DFT results

[DFT-r2SCAN] Sr2RhIrO6 (space group C2/m): B0 = 167 GPa
[DFT-r2SCAN] TbH₂ (space group Fm3̄m): B0 = 87 GPa